DFT results

monoclinic Ga₅Ir₂ (C2/c) by PET-OMat-S (machine-learned potential) → polycrystalline shear modulus in the Voigt-Reuss-Hill approximation 44.71 GPa, Hill Young's modulus E_H 117.1 GPa, Poisson's ratio (Hill) 0.310, isotropic aggregate V_P 3.955 km/s, speed of sound (shear waves, polycrystal) 2.075 km/s, Debye characteristic temperature from elastic data 270.1 K
tetragonal BiNiPd₆ (P4/mmm) by PBEsol+SOC → net magnetization 0.15 μB/atom
cubic NiCr₄InSe₈ (F4̄3m), +0.75% strain applied along the [001] axis by HSE06 hybrid DFT (remark: doubtful: the run may have ended in a false, metastable or unconverged electronic or spin state) → calculated band gap 0.00 eV
rhombohedral TiLa₂MgO₆ (R3̄) by HSE06 hybrid DFT (remark: doubtful) → conduction-band effective mass 2.26 m_e
tetragonal AgNi₃Ti₈ (P4/mmm) by PET-OMat-S (machine-learned potential) → polycrystalline shear modulus in the Voigt-Reuss-Hill approximation 54.64 GPa, Hill Young's modulus E_H 143.5 GPa, elastic modulus C11 198.9 GPa, elastic modulus C12 80.60 GPa, elastic modulus C13 108.3 GPa, elastic modulus C33 159.0 GPa
monoclinic Ag₄Y₄Se₃STe₄ (Pm) by HSE06 hybrid DFT (remark: doubtful) → conduction-band effective mass 0.58 m_e
Cu2ZnZrS4 (Pmn21) by CAM-B3LYP → calculated minimum direct energy gap 5.212 eV
rhombohedral Ni₃Pt₃Fe (R3m) by r2SCAN meta-GGA → DOS within ~0.2 eV of E_F 0.783 states/eV per atom, near-E_F spin polarization -54.21 %, maximum atom-resolved spin moment 3.063 Bohr magnetons
orthorhombic Ga₄Ag₂YCa (Amm2), -3% strain applied along the [100] axis by DFT (PBEsol) → calculated band gap 0.00 eV
monoclinic MoW₃Ge₂Si₆ (Pm), +1% strain applied along the [010] axis by DFT (PBEsol) → calculated band gap 0.00 eV
tetragonal PdW (P4/nmm) by HISS → DOS within ~0.2 eV of E_F 0.632 states/eV per atom, mean Fermi velocity ⟨v_F⟩ 4.168 10⁵ m/s
tetragonal TaHfNa₂O₆ (P4/mmm) by DFT (PBEsol) → V/N 13.0 Å³/atom
tetragonal BeLiNaGeSe₄ (I4̄), -1% strain applied along the [001] axis by SCAN0 → calculated minimum direct energy gap 4.312 eV
Hf4MnCu (P4/mmm), +1% uniaxial strain along [100] by PBEsol+DMFT → max. long-lived d moment (PM state) 0.885 Bohr magnetons, largest instantaneous d-shell magnetic moment 2.002 Bohr magnetons, quasiparticle mass renormalization 1.422
trigonal AgCuTiF₈ (P3m1), pressurized to 12 GPa by r2SCAN meta-GGA (remark: doubtful) → net magnetization 0.09 μB/atom
tetragonal RuBaO₄ (I4₁/amd) by DFT (PBEsol) → calculated minimum direct energy gap 0.637 eV
hcp Al (P63/mmc) by r2SCAN meta-GGA → isotropic aggregate V_P 6.777 km/s, speed of sound (shear waves, polycrystal) 3.271 km/s, Debye characteristic temperature from elastic data 434.2 K [measured: Al (Fm-3m): longitudinal speed of sound 6320 m/s (acoustic wave velocities), Debye temperature 398 K (calorimetric, fitted to heat capacity curve); Al (phase not stated): transverse speed of sound 3.13 km/s (isotropic average)]
Ba2IrRhNb2F2 (P-4m2) by DFT (PBEsol) → V/N 24.4 Å³/atom
trigonal SnGeTe₃ (P3̄1m), (0001) in-plane biaxial strain of -1% by r2SCAN+rVV10 → cell parameter a 7.093 angstrom, cell length c 7.231 angstrom, crystal density 6.052 g/cm3, mean nearest-neighbor separation 2.649 angstrom, shortest Sn nearest-neighbour distance 3.076 angstrom, maximum first-shell bond length around tin 3.076 angstrom
In4BNP4 (R3m), -3.6% uniaxial strain along [0001] by PET-OMat-S+D3(BJ) (machine-learned potential) → E_strained − E_unstrained 12.56 meV per atom, axial stress under uniaxial loading (tensile positive) -5.340 GPa
SnHgZn2S4 (I-42m) by DFT (PBEsol) → V/N 23.6 Å³/atom
orthorhombic Ga₂Pd₅Sr (Immm), (100) in-plane biaxial strain of -1.2% by r2SCAN+D3(BJ) → calculated band gap 0.00 eV
trigonal PtSnZrS₆ (P3m1), (0001) in-plane biaxial strain of -0.5% by HSE06+D3 → calculated band gap 1.41 eV
orthorhombic CuMn₂Zr₃ (Cmmm) by PET-OMat-S (machine-learned potential) → V/N 16.6 Å³/atom
NaSr2Fe2N3 (C2/c) by mBJ → calculated minimum direct energy gap 1.108 eV
rhombohedral RhBaF₆ (R3̄m) by DFT (PBEsol) → formation energy -2.51 eV/atom
trigonal PdCsO₆Cl (P312) by HSE06 hybrid DFT → calculated minimum direct energy gap 3.096 eV
Zr3Ti3GaBi2 (P-62m), +2.4% biaxial strain in the (0001) plane, other dimensions held by r2SCAN meta-GGA → calculated band gap 0.00 eV
tetragonal Zn₂Ir₂La (I4/mmm), +3.6% shear deformation between [100] and [001] by HSE06 hybrid DFT → DOS within ~0.2 eV of E_F 0.313 states/eV per atom, E_strained − E_unstrained 1.694 meV per atom, σ_shear 0.771 GPa
Zn2TeSO8 (P-4m2) by SevenNet-l3i5 (machine-learned potential) → V/N 23.3 Å³/atom
tetragonal Al₂Au₅Ca₂ (P4/mmm), (100) in-plane biaxial strain of +1% by SG4 → V/N 19.9 Å³/atom
Sr2HfPtO6 (C2/m) by DFT (PBEsol) → formation energy -2.59 eV/atom